First-principles data

The point defect Heᵢ⁰ in Nb₂WMoSe₈ (Pmm2, no. 25) (relative to the pure elements, supercell of 24 atoms) was studied in MACE-MPA-0 (machine-learned potential) (remark: doubtful: it includes the strain energy of another functional's geometry), where its formation energy equals 0.66 eV.
The point defect Hᵢ⁰ in NbMo₃S₈ (P6̄m2, no. 187) (relative to the pure elements, supercell of 36 atoms) was studied in PBE+D3(BJ), where its formation energy equals 1.26 eV.
Within r²SCAN, the point defect V_Na⁰ in NaIn₂ (P6/mmm, no. 191) (in the sodium-rich limit, using a cell of 36 atoms) (remark: doubtful: it includes the strain energy of another functional's geometry) is found to have a formation energy of 0.99 eV.
The point defect Cuᵢ⁰ in α-Mn₂O₃ (Ia3̄, no. 206) (in the manganese-rich limit, using a cell of 40 atoms) was studied in GGA-PBEsol, where its formation energy equals 3.01 eV.
Within r²SCAN, the point defect V_H⁰ in KH₂N (P2₁/m, no. 11) (relative to the pure elements, supercell of 32 atoms) is found to have a formation energy of 2.23 eV.
Within GGA-PBEsol, the point defect V_S⁰ in CdPbSSe (R3m, no. 160) (relative to the pure elements, supercell of 28 atoms) is found to have a formation energy of 2.16 eV.
A neutral Nb vacancy in rock-salt NbC (Fm-3m) (54-atom cell, Nb-rich) was studied in r²SCAN, where its formation energy equals 4.09 eV.
Within SevenNet-l3i5 (machine-learned potential), a neutral Li vacancy in ferroelectric LiNbO3 (R3c) (40-atom cell, from the pure elements) is found to have a formation energy of 4.72 eV.
A neutral Ti vacancy in Ti2Cd (I4/mmm) (27-atom cell, Ti-rich) was studied in AM05 (remark: doubtful: it includes the strain energy of another functional's geometry), where its formation energy equals 3.18 eV.
Within SevenNet-0 (machine-learned potential), the point defect V_O⁰ in BaZnBO₃F (P6̄, no. 174) (relative to the pure elements, supercell of 28 atoms) is found to have a formation energy of 5.43 eV.
A neutral Na vacancy (4-fold site) in Na3BN2 (P21/c) (24-atom cell, from the pure elements) was studied in MACE-MPA-0 (machine-learned potential), where its formation energy equals 0.93 eV.
Within PET-MAD-S 1.6 (machine-learned potential), a neutral Pb-on-Se antisite in Pb3S2Se (Immm) (30-atom cell, from the pure elements) is found to have a formation energy of 2.99 eV.
Within AM05, the point defect V_N⁰ (next to 1 Al and 3 Ga) in GaAlN₂ (P3m1, no. 156) (relative to the pure elements, supercell of 36 atoms) (remark: doubtful: it includes the strain energy of another functional's geometry) is found to have a formation energy of 4.48 eV.
Within MACE-MPA-0 (machine-learned potential), a neutral Nb vacancy in ScNbC2 (R-3m) (28-atom cell, from the pure elements) is found to have a formation energy of 7.38 eV.
Within MACE-MPA-0+D3(BJ) (machine-learned potential), a neutral S vacancy (next to 1 Hg and 3 Mg) in MgHgS2 (R3m) (28-atom cell, from the pure elements) is found to have a formation energy of 2.69 eV.
The point defect Ga_P⁰ (site 1 of 2) in Ga₆P₂AsSb₃ (Pm, no. 6) (relative to the pure elements, supercell of 24 atoms) was studied in GGA-PBEsol (remark: doubtful), where its formation energy equals 1.29 eV.